When an isolated Rh adatom at a close-packed step edge of Pt(100) is calculated with transition-state theory on r2SCAN+rVV10 (remark: this method missed its lab check on barriers; functionals disagree on its spin), the Γ_hop per path for step descent at 25 °C is 2.3e-09 s⁻¹, the Γ_hop per path for step descent at 100 °C is 4.2e-05 s⁻¹, the Γ_hop per path for step descent at 250 °C is 3.0 s⁻¹ and the Γ_hop per path for step descent at 400 °C is 1500 s⁻¹.